Simulation summary

Crystal & Case & Theory & Zn–O interatomic distance for the new bond in the product structure [angstrom] \\
\hline
hydroxylated β-Ga$_{2}$O$_{3}$(010) with 5.8 terminal OH nm⁻² plus 5.8 bridging OH nm⁻² & reaction O-H* + ZnEt2 → O-ZnEt* + C2H6 (first ligand exchange), 1.37 nm² supercell & r2SCAN+rVV10 & 1.95 \\